First-principles data

gas-phase protolysis PtH(MeCp)(CH3)2 + H2 → PtH2(MeCp)(CH3) + CH4 by r2SCAN-D4//ωB97X-D3(BJ) (remark: the same calculation in ωB97M-V missed its lab check on activation energies; part of the path wasn't followed, so the barrier may be higher) -> ΔH‡ (298 K, singlet path, vs. separated reactants) 159.2 kJ/mol
monoclinic ZrO2, (Y(Zr)–Ta(Zr)) defect complex, charge -1, spin 1/2, about C1 symmetry by DD-PBE0 on HSE06 geometries -> total oxygen spin population 0.25 electrons, total tantalum spin population 0.63 electrons, total yttrium spin population 0.00 electrons, total zirconium spin population 0.12 electrons
amorphous InZnO_x (In/Zn = 1/3), Zn atom (neighbours O at 1.84, 1.84 and 1.89 Å; nearest metal Zn at 2.90 Å; 2.14 Å from the defect) at an O vacancy (charge +2; the missing O was bonded to 2 In and 2 Zn; nearest metals Zn at 2.1 Å, Zn at 2.5 Å, In at 2.5 Å, Zn at 2.9 Å and In at 2.9 Å) by r²SCAN (remark: not checked against measurements; a learned potential made the glass; includes a lasting rearrangement of the glass; without the cell's charged background, about 0.2 eV higher per unit of positive charge; with the core hole its sign may differ) -> initial-state zinc 1s core-electron binding energy minus its mean value in the film without defects 0.84 eV, change in the atom's initial-state Zn 1s binding energy on introducing the defect 1.04 eV
the reaction Ru(CH2CHCH2)2(cod)* → Ru(CH2CHCH2)2* + cod* on Ru(0001) precovered with 7.5 NH per nm², 1.59 nm² cell, cod: 1,5-cyclooctadiene by RPBE//rev-vdW-DF2 (remark: the layer has a lower arrangement that the search missed; the reactant is unbound in this method, so this means little) -> activation energy (E_a) relative to the adsorbed reactant state 2.02 eV
adlayer of NiCp on Al-terminated NiAl(100), 1.49 nm² cell by optB88-vdW//rev-vdW-DF2 (remark: not checked against measurements) -> integral formation energy per adsorbate at 4.7 nm⁻², Ni(s)/CH4(g)/H2(g) references 4.63 eV
mono-H-terminated Ge(111), one H per top-layer Ge, etch step (*Ge)GeBr3 + Br(g) → *Ge• + GeBr4(g) (Br• breaking the last Ge-Ge back bond; once the site has reacted with 2 HBr), 1.25 nm² cell by RPBE//r2SCAN+rVV10 (remark: not checked against measurements; its electronic state is in doubt; without the halogen atom's spin-orbit coupling) -> ΔE from separated reactants to adsorbed products, prior to desorption -2.01 eV
reaction Al(EtCp)(CH3)2* → Al(CH3)2* + (EtCp)* on Al-terminated RuAl(100) by harmonic transition-state theory on r2SCAN+rVV10//rev-vdW-DF2 (remark: the same calculation in rev-vdW-DF2 missed its lab check on barriers; an adsorbate's ring lies on the surface, and has nearly left its metal) -> 200 °C forward rate constant, log10(k/s⁻¹) 6.2, 300 °C forward rate constant, log10(k/s⁻¹) 7.3, 400 °C forward rate constant, log10(k/s⁻¹) 8.0
amorphous InZnO_x (In/Zn = 1/2), In atom (neighbours O at 2.11, 2.11, 2.18, 2.18, 2.19 and 2.27 Å; nearest metal Zn at 3.10 Å), defect-free, quenched sample 3 by r²SCAN (remark: not checked against measurements; a learned potential made the glass) -> initial-state indium 1s core-electron binding energy minus its mean value in the film without defects -0.56 eV
cluster of 2 Cu atoms on the bare monoclinic WO3(001) surface, unreacted with the surface by PBEsol (remark: the same calculation in r2SCAN+rVV10 missed its lab check; the two forms lie at unlike depths, so it's no preference of shape) -> ΔE(upright or heaped − flat-lying) 2.07 eV
monoclinic HfO2, (Lu(Hf)–F(O)) defect complex, charge -1, spin 1/2, on the O site with 3 Hf at a mean 2.08 Å, about C1 symmetry, nucleus: Hf with 6 O at 2.07 to 2.28 Å and 1 F at 2.16 Å, with the most spin by HSE06 -> Voronoi spin population of the atom 0.284 electrons, integrated s spin density inside the atomic PAW sphere 0.002 electrons, p-orbital spin population in the atom's PAW sphere 0.003 electrons, d-projected spin magnetization within the atom's PAW sphere 0.248 electrons
adsorbate-free cubic-phase TaN(100) with structural distortion, Si atom (bonded to H and 3 N, and to N of the surface) of intact adsorbed SiH(NMe2)3, coverage 0.65 per nm² by PBEsol ΔSCF on r2SCAN+rVV10 geometries (remark: its lab check passed, but had no case like this; the thin slab distorts; the surface is metastable, as it has a lower form; the slab is probably too thin, so it may be 0.4 eV off) -> Si 2p3/2 binding energy (referenced to the Fermi level, calibrated to one measured line) 101.75 eV
the gas-phase protolysis RhF6 + CH3CH2OH → Rh(CH3CH2O)F5 + HF by r2SCAN-D4//ωB97X-D3(BJ) (remark: the same calculation in ωB97M-V missed its lab check on activation energies; spin-contaminated) -> enthalpy of TS 1 of 2 at 298 K relative to the separated reactants, doublet surface -44.6 kJ/mol
bare zinc-blende ZnS(110), C atom (bonded to H, N and C; one of 2 alike) of intact adsorbed pyridine, coverage 0.82 per nm² by r2SCAN ΔSCF on r2SCAN+rVV10 geometries (remark: not checked against measurements) -> initial-state part of the C 1s shift (relative to C bonded to H, N and C in gaseous pyridine) 1.66 eV
ferroelectric LiNbO3, Gd(Li) by HSE06 (remark: the host's gap is unsure; 4f levels left out) -> (2+/+) level relative to the valence band maximum 4.51 eV, (2+/+) level's depth below the conduction band minimum 0.62 eV
interstitial oxygen close to the interface of amorphous Al2O3 with the (001) face of In2O3 in the bixbyite structure, 0.0 Å into the amorphous Al2O3 from interface 2, bonded to 2 Al + 1 O at charge +2, bonded to 4 In at charge -2 by HISS (remark: one site in one model; one charge is only metastable; its depth differs with its charge; the same calculation in HSE06 missed its lab check) -> (0/-1) charge-transition level measured from the valence-band top of bixbyite In2O3 3.72 eV
bare hexagonal La2O3(0001), recoil ejection of O from the surface, kick along the outward normal to the O atom, which has 3 O-La bonds to the surface and is outermost, 1.20 nm² cell at 0 K, one trajectory after a recoil of 10.56 eV by r2SCAN molecular dynamics -> normal translational energy E_n of O at time 48.08 fs 2.04 eV, normal translational energy E_n of O at time 57.44 fs 1.77 eV